Simulation summary

Within LDA, a 4-layer stack of WSi2N4 in AbBcBbA CaAbAaC AbBcBbA BcCaCcB stacking (sites lettered from the bottom, anions in capitals) (remark: not checked against measurements) is found to have a VB edge position relative to E_vac on the upper side of -5.033 eV and a conduction-band minimum (CBM) measured from the upper-surface vacuum level of -3.278 eV.